formula	space group	system	method	result
cubic Li1 Rh2 Si1	Fm-3m, cubic	-	PBEsol	density of states within about 0.2 eV of the Fermi energy 0.236 states/eV per atom; average electron speed at the Fermi level 9.092 10⁵ m/s
NiCuAl2	P4/mmm	-	r2SCAN	density of states within about 0.2 eV of the Fermi energy 0.233 states/eV per atom; average electron speed at the Fermi level 9.279 10⁵ m/s
cubic Co1 Ni3 S4	P-43m, cubic	-	r2SCAN	density of states within about 0.2 eV of the Fermi energy 0.583 states/eV per atom; spin polarization near the Fermi level 52.33 %; largest on-site spin moment 1.483 μB
tetragonal Co2 Cu1 Hf1	P4/mmm, tetragonal	-	r2SCAN	density of states within about 0.2 eV of the Fermi energy 0.408 states/eV per atom; average electron speed at the Fermi level 3.187 10⁵ m/s; spin polarization near the Fermi level -86.42 %; largest on-site spin moment 0.717 μB
trigonal As1 Au1 Pb1	P3m1, trigonal	on the lattice of AuSbAs	LDA	density of states within about 0.2 eV of the Fermi energy 0.451 states/eV per atom
MgHfPt2	Fm-3m	-	SCAN+rVV10	density of states within about 0.2 eV of the Fermi energy 0.419 states/eV per atom; average electron speed at the Fermi level 8.820 10⁵ m/s
hexagonal C2 In1 Si1 Zr4	P-6m2, hexagonal	-	LDA	density of states within about 0.2 eV of the Fermi energy 0.354 states/eV per atom
orthorhombic dinickel silicide	Pmmn, orthorhombic	-	LDA (VWN)	density of states within about 0.2 eV of the Fermi energy 0.406 states/eV per atom
hexagonal ordered CaCuP0.5As0.5	P-6m2, hexagonal	-	LDA (VWN)	density of states within about 0.2 eV of the Fermi energy 0.163 states/eV per atom
hexagonal Cu2 Pd1 Sn2	P-6m2, hexagonal	-	HSE03	density of states within about 0.2 eV of the Fermi energy 0.228 states/eV per atom
TiRh4Al3	I4/mmm	-	PBEsol	density of states within about 0.2 eV of the Fermi energy 0.621 states/eV per atom
orthorhombic Pt2 Ta1	Cmcm, orthorhombic	-	optPBE-vdW	density of states within about 0.2 eV of the Fermi energy 0.410 states/eV per atom